Calculated properties

At the r²SCAN level, monoclinic TiCaGeO5 (C2/c) shows an average volume per atom of 12.1 Å3/atom. According to HSE06 with spin-orbit coupling, shandite-type Tl2Pd3S2 has a HSE06 energy gap without minus with spin-orbit interaction of 0.00 eV. At the r²SCAN level, rhombohedral Ni7Th2 (R-3m) shows an E_form of -0.38 eV/atom. According to r²SCAN, monoclinic ReMnPb2O6 (C2/m) has a magnetic moment per atom of 0.40 μB per atom. At the r²SCAN level, cubic Bi3Sr (Pm-3m) shows a ρ_calc of 9.20 g/cm^3, an energy above the lowest-energy combination of other phases of 54 meV/atom, a cohesive energy (E_coh) of 2.63 eV/atom and a density of states at the Fermi level of 0.44 per eV per atom. According to r²SCAN, tetragonal NiTc2U (I4/mmm) has an E_form of 0.07 eV/atom. At the HSE level, orthorhombic AgCaPO4 (Cmcm) shows a theoretical electronic band gap of 3.79 eV. At the HSE level, monoclinic K3SiTe3 (C2/m) shows a theoretical minimum vertical gap between the valence and conduction bands of 2.88 eV and a theoretical band gap including spin-orbit coupling of 2.54 eV. At the r²SCAN level, YHf3N4 (Cmmm) shows a ρ_calc of 11.57 g/cm^3, a cohesive energy (E_coh) of 7.20 eV/atom and a density of states at the Fermi level of 0.26 per eV per atom. At the r²SCAN level, TaNi7 (P-6m2) shows a magnetic moment per atom of 0.00 μB per atom. At the r²SCAN level, Tb3NbO7 (Cmcm) shows an incompressibility of 154 GPa. At the GGA-PBEsol level, the (101) face of orthorhombic WSn7O16 (Immm) shows a specific surface energy of 0.88 J/m2.